Simulation summary

thermal ALD of Ir on Ir(111) from Ir(acac)(CO)2, then O2, then CH3OH, doses: 10 Pa for 2 s then 100 Pa for 10 s then 100 Pa for 10 s, with 5 s purges, acac: acetylacetonate by a mean-field microkinetic model on RPBE//rev-vdW-DF2 (worse than guessing on published processes) (remark: this model missed its lab check; the model has no sink for the precursor's carbon, so any that stays limits growth; etching, with solid C favoured; that may be false, as this functional puts deposition too far uphill; etching may be this functional's error) → net Ir atom uptake per ALD cycle at 100 °C -40 atoms/nm², net Ir atom uptake per ALD cycle at 200 °C -1300 atoms/nm²